Computed values

Within PBE0-D3(BJ)/SMD//B3LYP-D4 with 12 explicit outer waters, the aqueous equilibrium [Co(H2O)6]³⁺ + C6H5O7³⁻ ⇌ [Co(C6H5O7)(H2O)3] + 3 H2O (ligand, in any protonation state: citrate) (remark: the same calculation in ωB97M-V/SMD missed its lab check; the method's mean absolute error on like measurements is 2.2 log units) is found to have a log10 K_assoc at T = 25 °C of 25.5.

Within ωB97M-V/C-PCM//B3LYP-D4 with no outer waters, the aqueous equilibrium [Cu(H2O)6]²⁺ + C6H5O⁻ ⇌ [Cu(C6H5O)(H2O)5]⁺ + H2O (ligand, in any protonation state: phenolate) (remark: the same calculation in ωB97M-V/SMD missed its lab check) is found to have a log10 K_assoc at T = 25 °C of 16.0.

the aqueous equilibrium [Cu(HO2)2(H2O)3] + HO2⁻ ⇌ [Cu(HO2)3(H2O)]⁻ + 2 H2O (ligand, in any protonation state: peroxide) was studied in ωB97M-V/C-PCM//B3LYP-D4 with no outer waters (remark: the same calculation in ωB97M-V/SMD missed its lab check), where its log10 K_assoc at T = 25 °C equals 12.9.

Within PBE0-D3(BJ)/SMD//B3LYP-D4 with 12 explicit outer waters, the conversion of aqueous [Ca(H2O)8]²⁺ to [Ca(H2PO4)(H2O)7]⁺ by uptake of H2PO4⁻ and loss of H2O (ligand, in any protonation state: phosphate) (remark: the same calculation in ωB97M-V/SMD missed its lab check; the method's mean absolute error on like measurements is 2.2 log units) is found to have a log10 K_assoc at T = 25 °C of 0.9.

the equilibrium [SnCl4(H2O)2](aq) + Cl⁻(aq) ⇌ [SnCl5(H2O)]⁻(aq) + H2O was studied in PBE0-D3(BJ)/SMD//B3LYP-D4 with 12 explicit outer waters (remark: the same calculation in ωB97M-V/SMD missed its lab check; the method's mean absolute error on like measurements is 2.2 log units), where its log10 K_assoc at T = 25 °C equals -4.0.

Within r²SCAN-D4/SMD//B3LYP-D4 with no outer waters, the conversion of aqueous [Cu(H2O)6]²⁺ to [Cu(C7H5O2)(H2O)5]⁺ by uptake of C7H5O2⁻ and loss of H2O (ligand, in any protonation state: benzoate) (remark: the same calculation in ωB97M-V/SMD missed its lab check; the method's mean absolute error on like measurements is 8.8 log units) is found to have a log10 K_assoc at T = 25 °C of 11.1.

Within r²SCAN-D4/SMD//B3LYP-D4 with 12 explicit outer waters, the aqueous equilibrium [Cu(H2O)6]²⁺ + I⁻ ⇌ [CuI(H2O)4]⁺ + 2 H2O (remark: the same calculation in ωB97M-V/SMD missed its lab check; the method's mean absolute error on like measurements is 1.9 log units) is found to have a log10 K_assoc at T = 25 °C of 3.0.

Within r²SCAN-D4/SMD//B3LYP-D4 with no outer waters, the aqueous equilibrium [Ga(H2O)6]³⁺ + C3H2O4²⁻ ⇌ [Ga(C3H2O4)(H2O)4]⁺ + 2 H2O (ligand, in any protonation state: malonate) (remark: the same calculation in ωB97M-V/SMD missed its lab check; the method's mean absolute error on like measurements is 8.8 log units) is found to have a log10 K_assoc at T = 25 °C of 25.1.

Within ωB97M-V/SMD//B3LYP-D4 with no outer waters, the reaction [Sn(H2O)5]²⁺ + C2H8N2 ⇌ [Sn(C2H8N2)(H2O)2]²⁺ + 3 H2O in aqueous solution (ligand, in any protonation state: ethylenediamine) (remark: this method missed its lab check; the method's mean absolute error on like measurements is 8.1 log units) is found to have a log10 K_assoc at T = 25 °C of 15.0 and a ΔG°_rxn(25 °C) of -85.6 kJ/mol.

Within r²SCAN-D4/SMD//B3LYP-D4 with no outer waters, the displacement of 2 H2O from aqueous [Fe(H2O)6]³⁺ by one C5HF6O2⁻ anion to form [Fe(C5HF6O2)(H2O)4]²⁺ (ligand, in any protonation state: hexafluoroacetylacetonate) (remark: the same calculation in ωB97M-V/SMD missed its lab check; the method's mean absolute error on like measurements is 8.8 log units) is found to have a log10 K_assoc at T = 25 °C of 13.5.

Within ωB97M-V/SMD//B3LYP-D4 with 12 explicit outer waters plus a DLPNO-CCSD(T) correction found without them, the complexation reaction [Cu(NO3)(H2O)3] + NO3⁻ → [Cu(NO3)2(H2O)2]⁻ + H2O in water (ligand, in any protonation state: nitrate) (remark: the same calculation in ωB97M-V/SMD missed its lab check; the method's mean absolute error on like measurements is 2.3 log units) is found to have a log10 K_assoc at T = 25 °C of 0.3.

the aqueous equilibrium [Al(H2O)6]³⁺ + P2O7⁴⁻ ⇌ [Al(HP2O7)(OH)(H2O)3]⁻ + 2 H2O (ligand, in any protonation state: pyrophosphate) was studied in ωB97M-V/SMD//B3LYP-D4 with 12 explicit outer waters (remark: this method missed its lab check; the method's mean absolute error on like measurements is 1.8 log units), where its log10 K_assoc at T = 25 °C equals 15.0 and its ΔG°_rxn(25 °C) equals -85.7 kJ/mol.

the displacement of H2O from [Fe(H2O)6]³⁺ by C3H4N2 to form [Fe(C3H4N2)(H2O)5]³⁺ in aqueous solution (ligand, in any protonation state: pyrazole) was studied in ωB97M-V/C-PCM//B3LYP-D4 with no outer waters (remark: the same calculation in ωB97M-V/SMD missed its lab check), where its log10 K_assoc at T = 25 °C equals 5.9.

Within LC-ωPBE-D3(BJ)/SMD//B3LYP-D4 with no outer waters, the aqueous equilibrium [Ru(SO4)(H2O)5]⁺ + SO4²⁻ ⇌ [Ru(SO4)2(H2O)4]⁻ + H2O (ligand, in any protonation state: sulfate) (remark: the same calculation in ωB97M-V/SMD missed its lab check; the method's mean absolute error on like measurements is 8.8 log units) is found to have a log10 K_assoc at T = 25 °C of 14.1.

Within LC-ωPBE-D3(BJ)/SMD//B3LYP-D4 with no outer waters, the conversion of aqueous [Fe(NO3)(H2O)5]²⁺ to [Fe(NO3)2(H2O)4]⁺ by uptake of NO3⁻ and loss of H2O (ligand, in any protonation state: nitrate) (remark: the same calculation in ωB97M-V/SMD missed its lab check; the method's mean absolute error on like measurements is 8.8 log units) is found to have a log10 K_assoc at T = 25 °C of 1.9.

the aqueous equilibrium [VCl5(H2O)] + Cl⁻ ⇌ [VCl6]⁻ + H2O was studied in r²SCAN-D4/SMD//B3LYP-D4 with no outer waters (remark: the same calculation in ωB97M-V/SMD missed its lab check; the method's mean absolute error on like measurements is 8.8 log units), where its log10 K_assoc at T = 25 °C equals 8.7.

[La(H2O)9]³⁺(aq) + C3H2O4²⁻(aq) ⇌ [La(C3H2O4)(H2O)8]⁺(aq) + H2O (ligand, in any protonation state: malonate) was studied in r²SCAN-D4/SMD//B3LYP-D4 with no outer waters (remark: the same calculation in ωB97M-V/SMD missed its lab check; the method's mean absolute error on like measurements is 8.8 log units), where its log10 K_assoc at T = 25 °C equals 9.9.

Within r²SCAN-D4/SMD//B3LYP-D4 with 12 explicit outer waters, the substitution of C4H4NO2⁻ for H2O in aqueous [In(H2O)6]³⁺ to form [In(C4H4NO2)(H2O)5]²⁺ (ligand, in any protonation state: succinimidate) (remark: the same calculation in ωB97M-V/SMD missed its lab check; the method's mean absolute error on like measurements is 1.9 log units; a structure keeps a stray imaginary mode) is found to have a log10 K_assoc at T = 25 °C of 9.6.

Within ωB97M-V/SMD//B3LYP-D4 with 12 explicit outer waters, the anation of [InCl4(H2O)2]⁻ by Cl⁻ to [InCl5(H2O)]²⁻ in aqueous media (leaving group H2O) (remark: this method missed its lab check; the method's mean absolute error on like measurements is 1.8 log units) is found to have a log10 K_assoc at T = 25 °C of -5.8 and a ΔG°_rxn(25 °C) of 33.3 kJ/mol.

the displacement of 2 H2O from aqueous [In(H2O)6]³⁺ by one C2H3O3⁻ anion to form [In(C2H3O3)(H2O)4]²⁺ (ligand, in any protonation state: glycolate) was studied in ωB97M-V/SMD//B3LYP-D4 with 12 explicit outer waters plus a DLPNO-CCSD(T) correction found without them (remark: the same calculation in ωB97M-V/SMD missed its lab check; the method's mean absolute error on like measurements is 2.3 log units), where its log10 K_assoc at T = 25 °C equals 6.0.

the displacement of 2 H2O from aqueous [Ru(H2O)6]³⁺ by one C6H4NO2⁻ anion to form [Ru(C6H4NO2)(H2O)4]²⁺ (ligand, in any protonation state: picolinate) was studied in r²SCAN-D4/SMD//B3LYP-D4 with no outer waters (remark: the same calculation in ωB97M-V/SMD missed its lab check; the method's mean absolute error on like measurements is 8.8 log units), where its log10 K_assoc at T = 25 °C equals 30.7.

the aqueous equilibrium [Cu(H2O)4]⁺ + CH4N2S ⇌ [Cu(CH4N2S)(H2O)3]⁺ + H2O (ligand, in any protonation state: thiourea) was studied in PBE0-D3(BJ)/SMD//B3LYP-D4 with no outer waters (remark: the same calculation in ωB97M-V/SMD missed its lab check; the method's mean absolute error on like measurements is 8.8 log units), where its log10 K_assoc at T = 25 °C equals 9.1.

the aqueous equilibrium [RuF3(H2O)3] + F⁻ ⇌ [RuF4(H2O)2]⁻ + H2O was studied in PBE0-D3(BJ)/SMD//B3LYP-D4 with no outer waters (remark: the same calculation in ωB97M-V/SMD missed its lab check; the method's mean absolute error on like measurements is 8.8 log units), where its log10 K_assoc at T = 25 °C equals 12.3.

Within LC-ωPBE-D3(BJ)/SMD//B3LYP-D4 with no outer waters, the equilibrium [BiCl3(H2O)3](aq) + Cl⁻(aq) ⇌ [BiCl4(H2O)2]⁻(aq) + H2O (remark: the same calculation in ωB97M-V/SMD missed its lab check; the method's mean absolute error on like measurements is 8.8 log units) is found to have a log10 K_assoc at T = 25 °C of 6.7.

Within PBE0-D3(BJ)/SMD//B3LYP-D4 with no outer waters, the aqueous equilibrium [In(H2O)6]³⁺ + C2H4O7P2⁴⁻ ⇌ [In(C2H5O7P2)(OH)(H2O)3]⁻ + 2 H2O (ligand, in any protonation state: 1-hydroxyethane-1,1-diphosphonate) (remark: the same calculation in ωB97M-V/SMD missed its lab check; the method's mean absolute error on like measurements is 8.8 log units) is found to have a log10 K_assoc at T = 25 °C of 49.7.

Within LC-ωPBE-D3(BJ)/SMD//B3LYP-D4 with no outer waters, the aqueous equilibrium [Fe(CH3N5)(OH)(H2O)4]²⁺ + CH2N5⁻ ⇌ [Fe(CH3N5)2(OH)2(H2O)2]⁺ + H2O (ligand, in any protonation state: 5-aminotetrazolate) (remark: the same calculation in ωB97M-V/SMD missed its lab check; the method's mean absolute error on like measurements is 8.8 log units) is found to have a log10 K_assoc at T = 25 °C of 10.5.

the complexation equilibrium [Cd(H2O)7]²⁺ + C6H4N3⁻ ⇌ [Cd(C6H4N3)(H2O)5]⁺ + 2 H2O in water (ligand, in any protonation state: benzotriazole) was studied in ωB97M-V/C-PCM//B3LYP-D4 with no outer waters (remark: the same calculation in ωB97M-V/SMD missed its lab check), where its log10 K_assoc at T = 25 °C equals 10.2.

Within ωB97M-V/SMD//B3LYP-D4 with 12 explicit outer waters, the aqueous equilibrium [Ru(H2O)6]³⁺ + C3H6NO3⁻ ⇌ [Ru(C3H6NO3)(H2O)4]²⁺ + 2 H2O (ligand, in any protonation state: L-serinate) (remark: this method missed its lab check; the method's mean absolute error on like measurements is 1.8 log units) is found to have a log10 K_assoc at T = 25 °C of 13.0 and a ΔG°_rxn(25 °C) of -74.0 kJ/mol.

[Al(H2O)6]^3+ + C7H4O3^2- = [Al(C7H4O3)(H2O)4]^+ + 2 H2O (aqueous) (ligand, in any protonation state: salicylate) was studied in PBE0-D3(BJ)/SMD//B3LYP-D4 with no outer waters (remark: the same calculation in ωB97M-V/SMD missed its lab check; the method's mean absolute error on like measurements is 8.8 log units), where its log10 K_assoc at T = 25 °C equals 34.8.

the ligand exchange [Sn(H2O)5]²⁺ + C2H6O7P2²⁻ ⇄ [Sn(C2H6O7P2)(H2O)3]⁰ + 2 H2O in aqueous medium (ligand, in any protonation state: 1-hydroxyethane-1,1-diphosphonate) was studied in r²SCAN-D4/SMD//B3LYP-D4 with no outer waters (remark: the same calculation in ωB97M-V/SMD missed its lab check; the method's mean absolute error on like measurements is 8.8 log units), where its log10 K_assoc at T = 25 °C equals 19.1.

the complexation equilibrium [Pb(H2O)6]²⁺ + CH2N5⁻ ⇌ [Pb(CH2N5)(H2O)4]⁺ + 2 H2O in water (ligand, in any protonation state: 5-aminotetrazolate) was studied in ωB97M-V/SMD//B3LYP-D4 with 12 explicit outer waters (remark: this method missed its lab check; the method's mean absolute error on like measurements is 1.8 log units), where its log10 K_assoc at T = 25 °C equals 2.2 and its ΔG°_rxn(25 °C) equals -12.4 kJ/mol.

Within r²SCAN-D4/SMD//B3LYP-D4 with 12 explicit outer waters, [La(H2O)9]^3+ + HPO4^2- = [La(HPO4)(H2O)7]^+ + 2 H2O (aqueous) (ligand, in any protonation state: phosphate) (remark: the same calculation in ωB97M-V/SMD missed its lab check; the method's mean absolute error on like measurements is 1.9 log units) is found to have a log10 K_assoc at T = 25 °C of 4.7.